{"compound": "β-Si3N4", "space_group": "P63/m", "system": "C on Si's site next to Ti on Si's site, charge 0, Cs symmetry", "method": "r2SCAN meta-GGA", "mean distance from C to 2 N neighbours (for the defect's C) [Å]": 1.496, "net spin moment [μB]": 0}